Calculated properties

crystal & space group & system & theory & remark & result \\
\hline
CoAu$_5$ & Cmmm & - & SevenNet-l3i5 (machine-learned potential) & not the ground state; doubtful: it relaxed to a cell whose proportions differ from the given one's by over 8% & enthalpy of formation 0.2 eV per atom \\
Au3AsTe4 & I-42m & +1.5% biaxial strain in the (001) plane & v2-sregTM & - & D(E) averaged from about 0.2 eV below to about 0.2 eV above E$_F$ 0.447 states/eV per atom \\
Ge5Si & Imm2 & - & HSE06 & - & atomic volume 22 Å3/atom \\
MgLa$_3$Y$_2$ & P4/mmm & - & OFR2 & - & atomic volume 33 Å3/atom \\
Ti2InAl & P4/mmm & - & PBEsol & - & electron-phonon resistivity at 300 K 21 uOhm cm \\
barium hexafluoroplumbate (BaPbF$_6$) & R$\bar{3}$ & under +6.75% shear between [1$\bar{1}$00] and [0001] & r2SCAN & - & softest optical mode frequency at q = 0 (negative if unstable) 84.81 cm⁻¹; average electronic part of the relative permittivity 2.587; zero-frequency electronic refractive index (directional average) 1.608 \\
Cr$_8$MgGa & P$\bar{1}$ & - & HSE06 & - & enthalpy of formation 1.0 eV per atom \\
NiAs-type magnesium telluride & P6$_3$/mmc & ε$_{biax}$ = -1.5% in the (11$\bar{2}$0) plane & PBEsol & without LO-TO splitting & highest-frequency Γ mode without LO–TO splitting 314 cm⁻¹ \\
CrAu$_4$ & C2/m & - & optB88-vdW & - & net magnetic moment μ 0.0 μ_B/atom \\
AgCu$_5$ & P4/mmm & - & PBEsol & without LO-TO splitting & highest-frequency Γ mode without LO–TO splitting 250 cm⁻¹ \\
WMoSiGe3 & Amm2 & - & LAK & - & enthalpy of formation 0.0 eV per atom \\
CsRbCaH$_4$ & I4mm & under +4.5% shear between [100] and [001] & r2SCAN+D4 & without LO-TO splitting & highest-frequency Γ mode without LO–TO splitting 1113 cm⁻¹ \\
NbVRuC & P$\bar{6}$m2 & - & PBEsol & - & enthalpy of formation -0.4 eV per atom \\
MnAgF6 & R-3 & - & LDA & doubtful: it includes the strain energy of another functional's geometry & enthalpy of formation -2.0 eV per atom \\
GaAl$_2$BN$_4$ & I$\bar{4}$2m & - & PBEsol & - & conduction-band effective mass 0.39 m_e \\
ordered Al$_{0.5}$In$_{0.5}$OCl & Pmm2 & - & vdW-DF3-opt1 & - & harmonic mean of the directional hole effective masses 1.486 m_e \\